Computed values

SiB4O8 in Pmn21 was studied in r2SCAN, where its net magnetic moment μ equals 0.0 μ_B/atom. orthorhombic Co$_2$NbSc$_2$ in Immm, #71 was studied in r2SCAN (remark: the magnetic order is undecided), where its net magnetic moment μ equals 0.0 μ_B/atom. rhombohedral KPdSe$_2$ in R-3m, #166 was studied in r2SCAN, where its net magnetic moment μ equals 0.0 μ_B/atom. trigonal As$_2$Ga$_3$NaSe$_2$Zn in P3m1, #156 was studied in r2SCAN, where its net magnetic moment μ equals 0.0 μ_B/atom. Within r2SCAN, hexagonal GaMg$_2$Ni in P6$_3$/mmc, #194 is found to have a net magnetic moment μ of 0.0 μ_B/atom. orthorhombic K$_2$O$_2$Pd in Immm, #71 was studied in PBEsol, where its net magnetic moment μ equals 0.0 μ_B/atom. Within r2SCAN, AcAuSn in F-43m is found to have a net magnetic moment μ of 0.0 μ_B/atom. LiRh2As in Fm-3m was studied in r2SCAN, where its net magnetic moment μ equals 0.0 μ_B/atom. rhombohedral Al$_3$Ba$_3$Ga$_3$O$_{12}$SrTe in R3c, #161 was studied in r2SCAN, where its net magnetic moment μ equals 0.0 μ_B/atom. ScHf3B2BiS in P3m1 was studied in r2SCAN, where its net magnetic moment μ equals 0.0 μ_B/atom. triclinic As$_4$Ge$_5$P$_{25}$ in P1, #1 was studied in r²SCAN+rVV10, where its net magnetic moment μ equals 0.0 μ_B/atom. trigonal Bi$_5$Te$_4$ in P-3m1, #164 was studied in optB86b-vdW, where its net magnetic moment μ equals 0.0 μ_B/atom. monoclinic F$_2$Mo$_2$O$_5$ in Cm, #8 was studied in r²SCAN+rVV10, where its net magnetic moment μ equals 0.0 μ_B/atom. Within r²SCAN+rVV10, orthorhombic Bi$_2$CuSbSe$_5$ in Pnma, #62 is found to have a net magnetic moment μ of 0.0 μ_B/atom. Within r²SCANh, monoclinic HI$_2$K in C2/m, #12 is found to have a net magnetic moment μ of 0.0 μ_B/atom. Within r2SCAN, monoclinic tungsten trioxide in P2$_1$, #4 is found to have a net magnetic moment μ of 0.0 μ_B/atom. monoclinic CaO$_8$V$_3$ in P2$_1$/m, #11 was studied in r²SCAN+U, where its net magnetic moment μ equals 0.0 μ_B/atom. Within r²SCANh, orthorhombic AsLaS$_3$ in Pna2$_1$, #33 is found to have a net magnetic moment μ of 0.0 μ_B/atom. Within r2SCAN, triclinic LiP$_3$ in P1, #1 is found to have a net magnetic moment μ of 0.0 μ_B/atom. rhombohedral InS$_2$Y in R-3m, #166 was studied in HSE06, where its net magnetic moment μ equals 0.0 μ_B/atom. Ru2SeS3 in R-3 was studied in r2SCAN, where its net magnetic moment μ equals 0.0 μ_B/atom. Within r2SCAN, monoclinic As$_5$Cd$_2$Ga$_4$InS$_5$Zn$_3$ in Pm, #6 is found to have a net magnetic moment μ of 0.0 μ_B/atom. NaLi11P4 in P3m1 was studied in r²SCAN+rVV10, where its net magnetic moment μ equals 0.0 μ_B/atom. orthorhombic Al$_6$OsRu in Cmmm, #65 was studied in HSE06, where its net magnetic moment μ equals 0.0 μ_B/atom. monoclinic Ca$_2$FeMo$_3$O$_{12}$ in C2/c, #15 was studied in r²SCAN+U, where its net magnetic moment μ equals 0.0 μ_B/atom. BaIn2O4 in Pna21 was studied in r²SCANh, where its net magnetic moment μ equals 0.0 μ_B/atom. Within r2SCAN, chalcopyrite magnesium germanium arsenide is found to have a net magnetic moment μ of 0.0 μ_B/atom. Within r²SCAN+U, orthorhombic O$_4$WY in Cmmm, #65 is found to have a net magnetic moment μ of 0.0 μ_B/atom. monoclinic Al$_2$MgN$_4$Si in P2$_1$, #4 was studied in r²SCAN+rVV10, where its net magnetic moment μ equals 0.0 μ_B/atom. Within r²SCAN+rVV10, trigonal CuIrLiRhSn$_2$Zr$_2$ in P3m1, #156 is found to have a net magnetic moment μ of 0.0 μ_B/atom. monoclinic O$_9$Sr$_3$W$_2$ in C2/c, #15 was studied in r2SCAN, where its net magnetic moment μ equals 0.0 μ_B/atom. trigonal SbSeSn in P3m1, #156 was studied in r²SCAN+rVV10, where its net magnetic moment μ equals 0.0 μ_B/atom.